DFT-r2SCAN predicts that Cu2 In1 Y2 (P4/mbm, tetragonal) (uniaxial strain ∥ [110]: +2.4%) has an a-axis length of 7.534 angstrom, a c of 3.751 angstrom, a density ρ of 6.550 g/cc, a mean nearest-neighbor separation of 2.767 angstrom, a distance from yttrium to the closest atom in its first coordination shell of 2.882 angstrom and a longest Y–neighbour distance in the first coordination sphere of 2.928 angstrom. DFT-HSE06 gives Ag1 Cu1 Ga2 Ta4 (Pm, monoclinic) a ΔEf of -0.05 eV per atom. M06-2X gives Ba1 Cd1 Se4 Ti1 (P2_1/m, monoclinic) (+2% (100) biaxial strain) a calculated VBM–CBM gap of 4.75 eV. HISS gives MnFe2Co4Pt2 (P3m1) (+1% biaxial strain in the (0001) plane) (remark: doubtful: the cells may be in different spin or electronic states, so their differences needn't come from the stated change) a magnetic moment of 2.15 Bohr magnetons per atom. DFT (LDA) predicts that Fe4 Mg1 Ti1 (F-43m, cubic) has an atomic volume of 11.9 A^3/atom. DFT-r2SCAN gives rock salt NpN a magnetic moment of 1.81 Bohr magnetons per atom. Measurements on it find a saturation moment per atom of 0.7 μB (NaCl type, extrapolated to 0 K). DFT-r2SCAN predicts that Cd1 Co1 O1 S1 (P4/nmm, tetragonal) has a magnetic moment of 0.65 Bohr magnetons per atom. DFT-r2SCAN predicts that Co3 Ni1 Pt2 (C2/m, monoclinic) has an average Co-site bond length (12 nearest neighbors) of 2.609 angstrom.